DFT results

Crystal  Space group  System  Method  Remark  Result
hydroxylated m-HfO2 (001) surface, bridging OH density 7.6 nm⁻²  -  etch step *Hf + *OH + HCl(g) → *Hf-Cl + H2O(g) (HCl turning OH into H2O), in-plane supercell area: 1.06 nm2  RPBE//r2SCAN+rVV10  not checked against measurements  binding energy of the reactant on the surface before reaction (negative if bound) 0.09 eV; net reaction energy including product desorption, relative to the separated reactants 0.12 eV
O-site N dopant in low-density a-InGaZnO4 (4.75 g/cc)  -  O site originally coordinated by two Ga at 1.86 and 1.89 Å and one In at 2.23 Å  HSE06 (relaxed in HSE06)  a learned potential made the glass; not checked against measurements, and a related check on crystals missed; one site in one model; includes a lasting rearrangement of the glass  defect correlation energy U_eff -0.61 eV
α-cristobalite SiO2(101) with 4.9 single silanols per nm²  -  Cl atom (in Cl4HMoO; bonded to Mo; one of 4 alike) of the adsorbed product of the step O-H* + MoOCl4 → O-MoCl4(OH)*, coverage 0.61 per nm²  r2SCAN ΔSCF on r2SCAN+rVV10 geometries  its lab check passed, but had no case like this; the product may have lower forms  Cl 2p3/2 XPS binding energy referred to the vacuum level of the surface before adsorption and calibrated to a single measured peak 204.53 eV
formation of Co(C2H5)I(CO)2(NO) from Co(CO)2(NO) and CH3CH2I by gas-phase oxidative addition  -  -  transition-state theory with Eckart tunneling on ωB97M-V//ωB97X-D3(BJ)  this method missed its lab check on rates; spin-contaminated; may be far slower at low pressure; backside and radical paths weren't searched  log10 of the high-pressure-limit rate constant (cm³ molecule⁻¹ s⁻¹) at 100 °C -25.5; log10 of the high-pressure-limit rate constant (cm³ molecule⁻¹ s⁻¹) at 200 °C -23.3; log10 of the high-pressure-limit rate constant (cm³ molecule⁻¹ s⁻¹) at 300 °C -21.9; log10 of the high-pressure-limit rate constant (cm³ molecule⁻¹ s⁻¹) at 400 °C -20.8
HF2⁻-induced splitting of Si(OSiH3)2(OH)-OSiH3 (SiO2 model cluster) at its Si–O bond under aqueous conditions  -  with 3 extra explicit water molecules and 1 M etchant, via an associative route  LC-ωPBE-D3(BJ)/SMD//B3LYP-D4  this method missed its lab check  Gibbs energy of activation at 25 °C taken as the largest increase from the reactants or any preceding minimum 55.1 kJ mol⁻¹; log10 of the Eyring rate constant per bond (s⁻¹) at 25 °C and 1 M etchant 3.1
diamond cubic Si  #227  interstitial Ru (Ru_i), charge +1, spin 1/2, about D2d symmetry, nucleus: Si with 4 Si at 2.35 to 2.36 Å, 4.53 Å from the atom with the most spin, mean of 4 alike  r2SCAN on HSE06 geometries  -  site spin magnetisation (Voronoi-cell integration) 0.018 electrons
Mg at the Σ5 (210)[001] symmetric tilt grain boundary in fcc Cu  -  substituting for Cu, 7.0 solute atoms per nm²  PBEsol + Landauer transport  the same calculation in r2SCAN missed its lab check on pure metals' clean boundaries; may not be converged  ΔγGB (specific resistance change from the clean GB) 0.088 fΩ m²; AR 0.227 fΩ m²; electron reflection coefficient R (mean) 20.9 %; ballistic Landauer conductance per unit area 0.9188 ×10¹⁵ S/m²
HCHO* → CH2* + O* on the Al-terminated Al3Ti(110) surface  -  -  harmonic transition-state theory on r2SCAN+rVV10//rev-vdW-DF2  the same calculation in rev-vdW-DF2 missed its lab check on barriers  log10 of the forward rate coefficient in s⁻¹ at 200 °C 9.5; log10 of the forward rate coefficient in s⁻¹ at 300 °C 10.2; log10 of the forward rate coefficient in s⁻¹ at 400 °C 10.7; 300 °C reverse rate constant per site at unit coverages, log10(k/s⁻¹) -7.6; log10 of the reaction probability per gas-surface collision at 300 °C 0.0
gas-phase reaction ReCl2 → ReCl + Cl  -  -  a collision-limit estimate on r2SCAN-D4//PBE0-D3(BJ)  not checked against measurements; a ground state's spin is unsure  upper bound on log10(k∞/s⁻¹) at 200 °C -37.3; upper bound on log10(k∞/s⁻¹) at 300 °C -27.9; upper bound on log10(k∞/s⁻¹) at 400 °C -21.3
substitutional Hf atom in the topmost atomic layer of the stepped Mo(321) surface  -  -  r2SCAN+rVV10 on rescaled rev-vdW-DF2 geometries  the same calculation in rev-vdW-DF2 missed its lab check on pure metals  reaction energy ΔE for host + Hf(s) → Hf-substituted host + Mo(s) -0.97 eV; energy of segregation from the corresponding site 4.0 Å deep to this site (negative if favorable) -0.51 eV
hydroxylated α-Al2O3(0001), with 15.3 bridging OH per nm²  -  band of the O-H stretch of hydrogen-bonded OH bonded to two Al (one mode per cell) at the reacting site after the step O-H* + O-HfCl3* → (O)2HfCl2* + HCl (earlier: HfCl4 binds at O-H and loses Cl as HCl), 1.4 nm² cell  rev-vdW-DF2  the product may have lower forms  average length of the stretching bonds 0.981 Å
IrSi  #62  Si-rich by 0.2 at.%  RPBE + transition-state theory with r2SCAN vibrations  the same calculation in r2SCAN missed its lab check on diffusion in compounds; the perfect crystal would probably distort at 0 K; a lower path may exist; the crystal distorts easily, so it may depend on the cell; may not be converged with the cell's size  local Arrhenius slope −kB ∂ln D/∂(1/T) at 300 °C for net-transport, non-tracer D of Ir along c 2.87 eV; log₁₀(Dc / cm² s⁻¹) for net Ir transport at 100 °C (non-tracer) -43.4; log₁₀(Dc / cm² s⁻¹) for net Ir transport at 300 °C (non-tracer) -29.8; log₁₀(Dc / cm² s⁻¹) for net Ir transport at 400 °C (non-tracer) -26.1
monoclinic (P21/c) ZrO2 with Y on 6.25% of the cation sites and Nb on 6.25% of the cation sites  -  clamped to the polar phase's (001) plane at +2% biaxial strain, in its own lowest orientation, one quasi-random Zr28Y2Nb2O64 cell  DFT-LDA  not checked against measurements  εr^S (static, mean) 20.0; out-of-plane static dielectric constant at constant strain, long and twofold axes lying in the film plane 22.8; direction-averaged optical permittivity 5.32; lowest principal clamped static permittivity ε^S 16.6; intermediate principal component of the static permittivity tensor (clamped) 20.4; largest principal static εr at constant strain 22.9
sinoite (Si2N2O)  -  O on the N site paired with interstitial H (O_N–H_i), charge +1, spin 1/2, about C1 symmetry, nucleus: O with 2 Si at 1.61 to 1.62 Å, 2.42 Å from the atom with the most spin  HSE  this charge is never the stable one  p-projected spin magnetization within the atom's PAW sphere 0.016 electrons
amorphous Si3N4 surface with 4.3 NH2 and 4.3 NH groups per nm² after MoO2Br2 reacts with N-H* to form N-MoO2Br* and release HBr  -  reaction MoO2Br* + H2 → MoHO2* + HBr, surface cell area 1.16 nm², p = 10 Pa  transition-state theory on ωB97M-V//r2SCAN+rVV10  not checked against measurements; its edge-sharing tetrahedra may be unusually reactive; one patch of a glass that a learned potential made; the precursor's own reaction is doubtful; the slab has a lower form  Arrhenius activation energy for reaction from the adsorbed state (250 °C) 1.23 eV; base-10 logarithm of the unimolecular rate constant from the adsorbed state in s⁻¹ at 250 °C -1.9; decadic logarithm of the reaction probability per incident molecule at 250 °C -14.4
wurtzite AlN with Sr on 8.33% of the cation sites and Zr on 8.33% of the cation sites  -  stress-free, one quasi-random Al40Sr4Zr4N48 cell  HSE  the same calculation in r2SCAN+rVV10 missed its lab check  electromechanical coupling factor kt² 6.8 %
PtAl2  #225  one O atom captured by the Al monovacancy  PBEsol on rescaled r2SCAN geometries  not checked against measurements; a lower, broken-up form of the interstitial isn't counted  log₁₀ cv for 50% O trapping at 100 °C (cv in vacancies per host atom) -15.3; log₁₀ cv for 50% O trapping at 400 °C (cv in vacancies per host atom) -8.6; log₁₀ cv for 50% O trapping at 800 °C (cv in vacancies per host atom) -5.5
a 4-layer stack of WS2 in AbA BcB CbC BcB stacking  -  sites lettered from the bottom, anions in capitals  r2SCAN+rVV10  not checked against measurements  layer-projected weight of the conduction band minimum (CBM) on layer 1 from the bottom 15 %; layer-projected weight of the conduction band minimum (CBM) on layer 2 from the bottom 32 %; layer-projected weight of the conduction band minimum (CBM) on layer 3 from the bottom 37 %; layer-projected weight of the conduction band minimum (CBM) on layer 4 from the bottom 15 %
O_i at the asymmetric 64° GB (8 -9 1 12)/(3 2 -5 -18), hcp Ru  -  stability rank 30 (of 159 sites, from the most stable down) by ML interatomic potential, 0.8 solute atoms per nm² of area  r2SCAN + Landauer transport  this method missed its lab check on pure metals' clean boundaries  ΔγGB (specific resistance change from the clean GB) 0.026 fΩ m²; AR 0.718 fΩ m²; mean reflection coefficient for electrons arriving from the (8 -9 1 12) grain 54.4 %; mean reflection coefficient for electrons arriving from the (3 2 -5 -18) grain 56.3 %; ballistic Landauer conductance per unit area 0.7709 ×10¹⁵ S/m²
Ru substituted at the Ni position in non-crystalline Ni60Nb40  -  mean across local environments, one per site  RPBE on r2SCAN geometries  not checked against measurements; a learned potential made the glass; only 2 sites gave a value  formation energy of the substitutional atom, bulk Ru and Ni references 0.17 eV
gas-phase reaction HfCl(OMe)3 → Hf(OMe)3 + Cl  -  -  a collision-limit estimate on ωB97M(2)//PBE0-D3(BJ)  not checked against measurements  upper bound on log10(k∞/s⁻¹) at 200 °C -38.2; upper bound on log10(k∞/s⁻¹) at 300 °C -28.2; upper bound on log10(k∞/s⁻¹) at 400 °C -21.2
CH2CH* → C2H2* + H* on Rh(111)  -  -  optB88-vdW//rev-vdW-DF2  the same calculation in rev-vdW-DF2 missed its lab check  barrier height from the adsorbed reactant to the transition state 0.27 eV
CH3NH2 on β-Mo2N(001) with both Mo and N atoms in the terminating layer  -  -  RPBE//rev-vdW-DF2  the same calculation in rev-vdW-DF2 missed its lab check on binding energies  adsorption free energy in the harmonic approximation at 200 °C and 10 Pa 0.53 eV; adsorption free energy in the harmonic approximation at 300 °C and 10 Pa 0.78 eV; adsorption free energy in the harmonic approximation at 400 °C and 10 Pa 1.02 eV
bare W(110) surface  -  Ru atom (in C8H8O2Ru; bonded to 6 C, and to 2 W of the surface) of reacted tricarbonyl(1,3-cyclohexadiene)ruthenium (split into C8H8O2Ru (on W) and CO (on W)), coverage 0.88 × 10¹⁴ cm⁻²  PBEsol ΔSCF on r2SCAN+rVV10 geometries  not checked against measurements; other products may be lower; less sure for a transition metal in a compound  core-level Ru 3d5/2 binding-energy shift (relative to Ru bonded to 7 C in gaseous Ru(chd)(CO)3, after adding the adsorbate-free surface's work function) -2.26 eV
Cl substituting for Si at the (110) twin boundary in MnP-type NiSi  -  substituting on the most open Si site, one solute atom per 0.68 nm²  r²SCAN  not checked against measurements  segregation energy relative to a substitutional site in bulk NiSi (negative = favorable segregation) -0.49 eV
polar orthorhombic (Pca21) HfO2 with Y on 6.25% of the cation sites and Ta on 6.25% of the cation sites  -  (001) film at +2% biaxial strain, one quasi-random Hf28Y2Ta2O64 cell, single domain, axis 1 the long one and 3 along the polarization as counted from fluorite  GGA-PBEsol  not checked against measurements  piezoelectric charge constant d33,f of a clamped film, perpendicular to the film plane -6.00 pm/V
Pd3In  #221  -  TASK  not checked against measurements  total Fermi surface area, summed over both spins 29.8 Å⁻²; average carrier speed at the Fermi level 6.60 ×10⁵ m/s; g(EF), electronic density of states per atom at the Fermi level 0.680 states/(eV atom)
a-InGaZnO (In:Ga:Zn = 5:1:6)  -  In atom (with a share of the trapped electrons; neighbours O at 2.10, 2.10 and 2.13 Å; nearest metal Ga at 2.59 Å; 1.78 Å from the defect) at an O vacancy (charge 0; the missing O was bonded to 2 In and 1 Ga; nearest metals Ga at 1.5 Å, In at 1.8 Å, Zn at 3.2 Å, In at 3.3 Å and Zn at 3.4 Å)  r²SCAN  not checked against measurements; a learned potential made the glass; includes a lasting rearrangement of the glass; with the core hole its sign may differ  initial-state chemical shift of the In 1s binding energy from its mean in the defect-free film -0.13 eV; initial-state ΔBE(In 1s) vs. the same atom without the defect -0.10 eV
pristine C54-TiSi2(001)  -  reaction SiMe3(NMe2) → C5H14NSi* + H* (by C-H scission; SiMe3(NMe2) = (dimethylamino)trimethylsilane), surface cell area 1.57 nm², p = 10 Pa  transition-state theory on rev-vdW-DF2//r2SCAN+rVV10  this method missed its lab check on sticking probabilities; other bonds change too; the slab has a lower form  log10(k_rev/s⁻¹) at 250 °C 11.6
gaseous HfFCl  -  name: chlorofluorohafnium  B2GP-PLYP-D3(BJ)//ωB97X-D3(BJ)  not checked against measurements  vertical ionization energy 7.95 eV; IP_ad 7.54 eV; vertical electron affinity 0.98 eV; electron affinity (adiabatic) 1.15 eV; vertical detachment energy of the anion 1.37 eV
gaseous BiMe⁺  -  doublet, cation of: methylbismuth  ωB97X-D3(BJ)  -  Bi-C internuclear distance 2.182 Å
Mg-doped polar orthorhombic Hf0.5Zr0.5O2 (Pca2₁) with Mg on 6.25% of cation sites and charge-compensating vacancies on 3.12% of O sites  -  film orientation (001), -2% biaxial strain, Hf15Zr15Mg2O62 simulation cell, one quasi-random structure  DFT-LDA  not checked against measurements  εr^S (static, mean) 25.2; film k value (static, out-of-plane, fixed strain) 33.2; direction-averaged optical permittivity 5.19; static relative permittivity εr along the long axis a at constant strain 19.3; constant-strain static dielectric constant, b-axis component 23.2; static dielectric constant along the polar c axis at fixed strain 33.2